Calculated properties

According to SOGGA11, As₂SSc₃ (space group Immm) has a volume of 20 Å3/atom. According to rigid-ion Morse (force field), NiZrO₃ (nickel zirconium oxide) (space group R3̄) (under biaxial strain of +1.5% in the (101̄0) plane) has a volume of 12 Å3/atom.